[r2SCAN] GaAl3P2Sb2 (space group P-4m2), +1% uniaxial strain along [001]: energy relative to the unstrained structure = 0.547 meV atom⁻¹, uniaxial normal stress (compression negative) = 0.722 GPa
[PET-MAD-S 1.6 (machine-learned potential)] In2GaAs2Sb (space group P-3m1), +3.38% shear strain between [0001] and [1-100]: energy relative to the unstrained structure = 3.109 meV atom⁻¹, σ_shear = 1.320 GPa
[r2SCAN] diamond (C), uniaxial [111] strain of -2.4%: energy relative to the unstrained structure = 13.40 meV atom⁻¹, uniaxial normal stress (compression negative) = -31.71 GPa
[SevenNet-l3i5 (machine-learned potential)] Rb2OsO2F4 (space group C2/m), +2.25% shear strain between [010] and [100]: energy relative to the unstrained structure = 0.300 meV atom⁻¹, σ_shear = 0.246 GPa